WPdNi6 (space group P4/mmm) / HSEsol / density of states N(E) averaged over approximately EF ± 0.2 eV: 0.315 states/eV per atom
Ta2Al3 (space group Cmcm) / OFR2 / density of states N(E) averaged over approximately EF ± 0.2 eV: 0.576 states/eV per atom